Crystal	Space group	Case	Method	Result
CrTiHfSi2	Cmmm, No. 65	-	DFT (r2SCAN)	formation energy from the elements -0.59 eV/atom
Ca2Pd2Ga	C2/c	(100) surface, 4.8 Å film	DFT (r2SCAN)	theoretical energy band gap 0.00 eV